Formula & Symmetry & Functional & Remark & ΔE$_{mix}$ vs. F-43m Mo$_4$CoGaS$_8$ and F-43m Mo$_4$CoGaSe$_8$ [meV atom⁻¹] \\
\hline
Mo4CoGaSe5S3 & Cm & DFT (r2SCAN) & doubtful: the cells may differ in a second way, such as a distortion that only some of them made, so their differences needn't come from the stated change & 20.78 \\